Calculated properties

compound  system  functional  remark  log10(Γ/s⁻¹) of the minimum-barrier 2 H(metal) → H(metal) + hydroxyl transition, q = 0, T = 100 °C  log10(Γ/s⁻¹) of the minimum-barrier 2 H(metal) → H(metal) + hydroxyl transition, q = 0, T = 250 °C  log10(Γ/s⁻¹) of the minimum-barrier 2 H(metal) → H(metal) + hydroxyl transition, q = 0, T = 400 °C
O vacancy with two H inside, in non-crystalline InGaZnO4  avg. over sites  HISS + transition-state theory with r²SCAN prefactors  a learned potential made the glass; not checked against measurements  -6.6  -0.9  2.4